DFT results

crystal & case & theory & remark & result \\
\hline
isolated neutral Ca–Ir diatomic system & lowest potential curve found, separated-atom asymptote set to zero & scalar-relativistic r2SCAN & not checked against measurements; lacks spin-orbit coupling, which matters here & E$_{int}$ at R = 1.6 Å 3.421 eV; E$_{int}$ at R = 1.8 Å -1.050 eV; E$_{int}$ at R = 2 Å -2.505 eV \\
isolated neutral S–Mo diatomic system & lowest potential curve found, separated-atom asymptote set to zero & scalar-relativistic ωB97M-V & not checked against measurements & E$_{int}$ at R = 0.2 Å 12034.7 eV; E$_{int}$ at R = 0.25 Å 7366.4 eV; E$_{int}$ at R = 0.3 Å 4835.3 eV; E$_{int}$ at R = 0.35 Å 3367.6 eV; E$_{int}$ at R = 0.4 Å 2398.4 eV; E$_{int}$ at R = 0.45 Å 1707.8 eV \\
isolated neutral Sc–Zr diatomic system & lowest potential curve found, separated-atom asymptote set to zero & scalar-relativistic MP2 & not checked against measurements & E$_{int}$ at R = 0.9 Å 193.1 eV; E$_{int}$ at R = 1 Å 122.8 eV; E$_{int}$ at R = 1.1 Å 78.37 eV; E$_{int}$ at R = 1.2 Å 50.03 eV; E$_{int}$ at R = 1.3 Å 31.53 eV; E$_{int}$ at R = 1.4 Å 19.35 eV \\
an isolated pair of neutral Ne and Ba atoms & lowest electronic state found, relative to the separate atoms & scalar-relativistic Hartree-Fock & not checked against measurements; the basis may hold a barely bound electron too tightly & E$_{int}$ at R = 0.35 Å 2806.9 eV \\